Computed values

GW (G0W0@r2SCAN) gives Rb2ZrBr6 (I4/m) a computed widest gap near the Fermi level of 5.083 eV and a computed gap between filled and empty levels of 5.083 eV.

HSE06 predicts that Bi substituting for P (site 1 of 3) in α-Zn3P2 (P42/nmc) (1 in 16) has a computed widest gap near the Fermi level of 0.797 eV and a computed gap between filled and empty levels of 0.797 eV. In experiments on undoped Zn3P2 (P42/nmc), the band gap is 1.5 eV.